Calculated properties

olivine InLiGeO₄
functional: DFT (r2SCAN)
net magnetization: 0.00 μ_B/atom

Si₂CS₂ in I4̄m2, tetragonal
functional: HSEsol
net magnetization: 0.00 μ_B/atom